Cu3BrI2 in Imm2 / r²SCAN / CBM effective mass 0.19 m_0
Pb<sub>3</sub>SnSe<sub>2</sub>Te<sub>2</sub> in P4/mmm / MS1 / average volume per atom 31.2 Å3/atom
FeNiSe in P-3m1 / LDA (VWN) / total magnetic moment per atom 0.90 μ_B/atom
zirconium digermanide (ZrGe<sub>2</sub>) in P6/mmm / PET-OMAD-S (machine-learned potential) / total-energy difference E − E_P6222 427.8 meV/atom
CuRu<sub>4</sub>Ni<sub>3</sub> in P2/m / HSE06 / Debye temperature (elastic) 471.6 K
V<sub>6</sub>C<sub>3</sub>P in R3 / WC / density of states within about 0.2 eV of the Fermi energy 0.771 states/eV per atom
K<sub>4</sub>AuCuAsP in Cm / r²SCAN / CBM effective mass 0.37 m_0
Sc<sub>3</sub>Ni<sub>2</sub>Ag<sub>3</sub> in P-62m / SevenNet-l3i5 (machine-learned potential) / bulk modulus K 99 GPa
Ba<sub>3</sub>Mg<sub>4</sub>Zn<sub>2</sub>Sb<sub>6</sub> in P31m, uniaxially strained by -0.8% along [11-20] / r²SCAN / hole conductivity effective mass (directional harmonic mean) 0.217 m_0 / ΔE vs. the undeformed cell 0.430 meV/atom / uniaxial stress (tension positive) -0.528 GPa
MnCo<sub>2</sub>Pt<sub>8</sub> in C2/m / rMS-RPBEl / calculated energy gap 0.00 eV
C6Br3Cl3 in C2/c / r2SCAN+D3(BJ) / CBM effective mass 0.65 m_0
MgPb<sub>3</sub>S<sub>2</sub>SeTe in I4mm, uniaxial [110] strain of +1.6%, laterally clamped / HSE06 / calculated energy gap 1.21 eV
Nb<sub>7</sub>Cu in I4/mmm / HSE06 / density of states within about 0.2 eV of the Fermi energy 0.823 states/eV per atom
ZnPbSn4N2 in P-6m2 / optB88-vdW / density of states within about 0.2 eV of the Fermi energy 0.333 states/eV per atom
HgZnSeTe in P3m1 / SevenNet-0 (machine-learned potential) / elastic stiffness c44 10.70 GPa / Poisson's ratio ν<sub>H</sub> in the Hill approximation 0.372 / aggregate compressional wave velocity V<sub>P</sub> 2.946 km/s / polycrystalline transverse sound velocity 1.329 km/s / Debye temperature (elastic) 143.5 K
AgC<sub>5</sub>N<sub>6</sub>H<sub>3</sub> in P2<sub>1</sub>/c, uniaxially strained by +1.2% along [001] / LDA / calculated min. direct gap 1.651 eV
Ti4RuAu in P4/mmm, +2.4% uniaxial strain along [001] / r²SCAN / lattice parameter along the a axis 3.020 Å / lattice parameter c 10.70 Å / density 8.333 g/cc / nearest-neighbor distance averaged over all atoms 2.746 Å / distance from ruthenium to the closest atom in its first coordination shell 2.644 Å / longest Ru bond length in the first coordination shell 2.644 Å
Na4K2I5Cl in C2/m, on the lattice of Na4Ag2I5Cl / AM05 / hole conductivity effective mass (directional harmonic mean) 0.807 m_0
gray arsenic in R-3m, under biaxial strain of -1.2% in the (0001) plane / rev-vdW-DF2 / lowest zone-center optical phonon frequency (negative if imaginary) 181.1 cm^-1
Sc<sub>6</sub>FeSe<sub>2</sub> in P-62m / mBEEF / average volume per atom 19.7 Å3/atom
CsHgCoH<sub>6</sub> in P312, P = 3 GPa / PBEsol / CBM effective mass 0.90 m_0
V<sub>5</sub>Pb in Cmmm / r2SCAN+SOC / density of states within about 0.2 eV of the Fermi energy 0.859 states/eV per atom
MnAgGa2Te4 in I-42m / PET-OMat-S (machine-learned potential) (remark: without LO-TO splitting) / highest optical phonon frequency at Γ 196 cm^-1
Te<sub>3</sub>Se<sub>4</sub> in C2/m, P = 4.5 GPa / r2SCAN+D3(BJ) / average volume per atom 26.3 Å3/atom
Au<sub>4</sub>Cu<sub>3</sub>Zn in I4/mmm / r²SCAN / E<sub>f</sub> -0.10 eV per atom
SnTi3C2Se2 in P3m1 / PET-OMat-S (machine-learned potential) / E<sub>f</sub> -0.63 eV per atom
BaGa<sub>6</sub> in Cmcm / r²SCAN / density of states within about 0.4 eV of the Fermi energy 0.300 states/eV per atom
AlAgMo2O8 in P-3m1, no. 164 / r²SCAN (remark: doubtful) / hole conductivity effective mass (directional harmonic mean) 6.597 m_0
chromium monocarbide (CrC) in I4<sub>1</sub>/amd, at the lattice parameters of CrB / TASK (remark: doubtful: a control may not isolate what it is meant to, or may not be quite as described) / total magnetic moment per atom 0.96 μ_B/atom
In4TeS3 in C2/m, Cm order with 50% unlike pairs / PBEsol+D3(BJ) (remark: doubtful: it includes the strain energy of another functional's geometry) / energy relative to the Pm ordering 0.280 meV/atom
BaGe<sub>3</sub>Te<sub>4</sub> in Pm / revTPSS (remark: doubtful: it includes the strain energy of another functional's geometry) / E<sub>f</sub> -0.49 eV per atom
CsTiI<sub>3</sub> in P6<sub>3</sub>/mmc, under biaxial strain of +2% in the (10-10) plane / MS-PBEl / spin polarization near the Fermi level 99.99 % / highest spin moment of any atom 1.570 μ_B